Within DFT-PBEsol, In substituting for Sn in PdAgSn4 in P4/mmm (1 in 16) is found to have a density of states within about 0.4 eV of the Fermi level of 0.433 states/eV per atom.
Within DFT (LDA), Ti3AsSe3 in P63/m is found to have a density of states within about 0.4 eV of the Fermi level of 0.692 states/eV per atom.
Within r2SCAN+SOC, monoclinic Ba₂Pt₂Al₃ in C2/m, monoclinic is found to have a density of states within about 0.4 eV of the Fermi level of 0.510 states/eV per atom.
tetragonal SrMg₆AlIn in P4mm, tetragonal was studied in DFT-HSE06, where its density of states within about 0.4 eV of the Fermi level equals 0.323 states/eV per atom and its energy of mixing from SrMg6Al2 and SrMg6In2 in the P4/mmm structure equals -0.448 meV/atom.
Hf_Ti (site 2 of 4) in tetragonal Ti₉NbZn₂ in P4/mmm, tetragonal (site fraction 1/18) was studied in DFT-PBEsol, where its density of states within about 0.4 eV of the Fermi level equals 1.291 states/eV per atom.
Zr substituting for Sc in Sc2PdAu in P4/mmm (1 in 16) was studied in DFT-PBEsol, where its density of states within about 0.4 eV of the Fermi level equals 0.819 states/eV per atom.
Within DFT-HSE06, Ti11Sb5 in C2 is found to have a density of states within about 0.4 eV of the Fermi level of 0.635 states/eV per atom.
Fe_Hf in hexagonal dihafnium sulfide in P6₃/mmc, hexagonal (site fraction 1/16) was studied in DFT-HSE06, where its density of states within about 0.4 eV of the Fermi level equals 0.239 states/eV per atom, its spin polarisation near the Fermi level equals -7.06 %, its net spin moment of the cell equals 3.533 μB and its largest spin moment on one atom equals 3.506 μB.
Rh_Si (q = 0) in tetragonal YRh₄Si₂ in P4₂/mnm, tetragonal (calculated in a cell of 28 atoms) was studied in DFT-PBEsol, where its density of states within about 0.4 eV of the Fermi level equals 0.696 states/eV per atom.
Within r2SCAN+rVV10, Ta4Nb4Pb in Imm2 (remark: doubtful: the cells may differ in a second way, such as a distortion that only some of them made, so their differences needn't come from the stated change) is found to have a density of states within about 0.4 eV of the Fermi level of 0.862 states/eV per atom and an energy of mixing from Nb8Pb and Ta8Pb in the I4/mmm structure of -5.945 meV/atom.
A neutral Co vacancy in YCoSb2 in P4/nmm (32-atom cell) was studied in DFT-HSE06, where its density of states within about 0.4 eV of the Fermi level equals 0.304 states/eV per atom, its spin polarisation near the Fermi level equals -19.19 %, its net spin moment of the cell equals 11.99 μB and its largest spin moment on one atom equals 1.779 μB.
W_Co in cubic TiCo in Pm3̄m, cubic (site fraction 1/16) was studied in DFT-PBEsol, where its density of states within about 0.4 eV of the Fermi level equals 1.041 states/eV per atom, its spin polarisation near the Fermi level equals 13.98 % and its largest spin moment on one atom equals 0.822 μB.
Si_As in cubic Cu₃AsS₄ in P4̄3m, cubic (site fraction 1/4) was studied in DFT (LDA), where its density of states within about 0.4 eV of the Fermi level equals 0.442 states/eV per atom.
Hg_Al in tetragonal Mg₄AlSn in P4/mmm, tetragonal (site fraction 1/4) was studied in DFT (LDA), where its density of states within about 0.4 eV of the Fermi level equals 0.337 states/eV per atom.
hexagonal LaPt₆Ge₃Si in P6̄m2, hexagonal was studied in BEEF-vdW, where its density of states within about 0.4 eV of the Fermi level equals 0.439 states/eV per atom.
Co substituting for Ti (site 2 of 2) in ZnPbTi4N2 in P-6m2 (1 in 16) was studied in DFT-HSE06, where its density of states within about 0.4 eV of the Fermi level equals 0.392 states/eV per atom.
Within DFT-HSE06, Va_Ga (q = 0) in orthorhombic FeInGaO₄ in Imma, orthorhombic (calculated in a cell of 28 atoms) is found to have a density of states within about 0.4 eV of the Fermi level of 0.030 states/eV per atom, a spin polarisation near the Fermi level of -98.21 %, a net spin moment of the cell of 19 μB and a largest spin moment on one atom of 4.093 μB.
Within DFT-r2SCAN, Oᵢ (q = 0) in cubic Y₄Si₃ in I4̄3d, cubic (calculated in a cell of 28 atoms) (remark: doubtful: the average over energy may be far from the value at the Fermi level itself, and can even change the other way) is found to have a density of states within about 0.4 eV of the Fermi level of 0.322 states/eV per atom.
Within DFT-PBEsol, a neutral As vacancy in Y4AsSe3 in Pm-3m (32-atom cell) is found to have a density of states within about 0.4 eV of the Fermi level of 0.477 states/eV per atom.
K_La (14-fold site) in tetragonal La₄YCu₅ in P4/mmm, tetragonal (K doping level: 12.5%) was studied in v2-sregTM, where its density of states within about 0.4 eV of the Fermi level equals 0.965 states/eV per atom.
Within DFT-PBEsol, Ni_Fe in tetragonal Fe₂TlS₂ in I4/mmm, tetragonal (site fraction 1/10) is found to have a density of states within about 0.4 eV of the Fermi level of 0.645 states/eV per atom.
Within DFT-r2SCAN, Cuᵢ (q = 0) in tetragonal HfZrCu₂Sn₄ in P4mm, tetragonal (calculated in a cell of 32 atoms) is found to have a density of states within about 0.4 eV of the Fermi level of 0.362 states/eV per atom.
Zr_Nb in tetragonal Sr₂NbO₄ in I4/mmm, tetragonal (site fraction 1/5) was studied in DFT-r2SCAN, where its density of states within about 0.4 eV of the Fermi level equals 0.301 states/eV per atom.
A neutral C interstitial in Zr2FeSi2 in C2/m (30-atom cell) was studied in r2SCAN+rVV10, where its density of states within about 0.4 eV of the Fermi level equals 0.529 states/eV per atom.